Calculations on Ga2CaSr2P4 (P1, no. 1) (under uniaxial strain of +1% in the [100] direction) with r2SCAN yield an a of 6.658 Å, a b-axis lattice constant of 8.190 Å, a lattice constant c of 8.237 Å, a mass per unit volume of 3.648 g/cm³, an average nearest-neighbor distance ⟨dNN⟩ of 2.578 Å and a shortest Ga–neighbor distance in the first coordination shell of 2.365 Å.

With r2SCAN, we obtain for V3FeAl2C2 (P3m1) (-2% biaxial strain in the (0001) plane) an a of 2.832 Å, a lattice constant c of 12.97 Å, a mass per unit volume of 5.283 g/cm³, an average nearest-neighbor distance ⟨dNN⟩ of 2.147 Å, a shortest C–neighbor distance in the first coordination shell of 1.947 Å and a longest C bond length in the first coordination shell of 2.000 Å.